First-principles data

1. InGaZnO4 in a low-density amorphous state at 5.24 g/cm³, O atom (bonded to 2 In and 1 Zn; 3.39 Å from the defect) at interstitial H (charge +1; as a hydroxyl; nearest metals Zn at 2.6 Å, Zn at 2.6 Å, In at 2.8 Å, In at 2.9 Å and Ga at 3.2 Å): DFT (r2SCAN) (remark: such values missed their lab check; a learned potential made the glass) ¹⁷O NMR quadrupolar coupling parameter C_Q 5.24 MHz, EFG asymmetry parameter η 0.65
2. amorphous phase of In-Ga-Zn-O with 2:1:2 cation stoichiometry, O atom (bonded to 1 In, 1 Ga and 1 Zn at 1.80 to 2.08 Å), quenched structure 2, no defects: r2SCAN with semicore states (remark: such values missed their lab check; a learned potential made the glass) ¹⁷O NMR quadrupolar coupling parameter C_Q -5.48 MHz